tetragonal Mg$_2$Sn$_5$ZnO$_8$ (P4mm, No. 99) / hybrid DFT (HSE06) / calculated smallest valence-to-conduction band gap at the same k-point: 1.746 eV
WCu3 (Immm) / TPSS / electronic density of states near the Fermi level (within about 0.4 eV): 0.615 states/eV per atom
tetragonal ScPt$_2$Ag (P4/mmm, No. 123) / DFT (PBEsol) / θ$_D$ from elastic constants: 312.5 K
rhombohedral CdZn$_4$Se$_4$Te (R3m, No. 160) / PET-OMat-S (machine-learned potential) / formation energy: -0.61 eV/atom
tetragonal FePdSb (P4/nmm, No. 129), spiral magnetic structure, 90° turn angle / DFT-LDA / maximum site-projected spin moment: 1.929 μ_B / energy referenced to the calculation started from parallel spins: 20.05 meV per Fe atom
tetragonal Hf$_3$MnPd$_{12}$ (P4/mmm, No. 123), [001], [110] shear strain component = +4.5% / DFT (r2SCAN) / net magnetic moment μ: 0.28 Bohr magnetons per atom
tetragonal MnCo$_2$Mg$_3$ (P4/mmm, No. 123) / DFT (PBEsol) (remark: without LO-TO splitting) / top zone-centre optical mode: 327 cm⁻¹
triclinic Cd$_2$Mn$_2$SSe$_3$ (P1, No. 1) / DFT (r2SCAN) / maximum site-projected spin moment: 4.390 μ_B
orthorhombic MnCr$_2$Co$_5$ (Cmmm, No. 65) / DFT (r2SCAN) / compression modulus: 294 GPa
hexagonal SnGe (P6$_3$mc, No. 186) / AM05 / electronic density of states near the Fermi level (within about 0.2 eV): 0.035 states/eV per atom / structural energy difference relative to the P21 form: -60.91 meV per atom
monoclinic MoO$_2$ (C2/m, No. 12) / OFR2 / electronic density of states near the Fermi level (within about 0.2 eV): 0.258 states/eV per atom / spin polarization near E$_F$: 97.57 % / maximum site-projected spin moment: 1.940 μ_B
CsNaMgPb (Ama2) / DFT (r2SCAN) / atomic volume: 41.8 Å3/atom